Computed values

| compound | case | method | remark | In 1s BE shift (initial state only) vs. mean In BE of the defect-free film [eV] | In 1s binding energy shift in the initial-state approximation, relative to the same atom without the defect [eV] |
|---|---|---|---|---|---|
| amorphous In-Ga-O with In:Ga = 2:1 | In atom (with a share of the trapped electrons; neighbours O at 2.05, 2.09, 2.15 and 2.23 Å; nearest metal In at 2.91 Å; 2.16 Å from the defect) at an O vacancy holding one H (charge -1; as H on metal; the missing O was bonded to 3 In and 1 Ga; nearest metals In at 1.7 Å, Ga at 2.2 Å, In at 2.2 Å, Ga at 2.5 Å and Ga at 3.5 Å) | r2SCAN | not checked against measurements; a learned potential made the glass; metals trap two of the electrons, and in HSE06 such forms are almost never as stable as charge +1; without the cell's charged background, about 0.2 eV higher per unit of positive charge; with the core hole its sign may differ | 0.06 | 0.73 |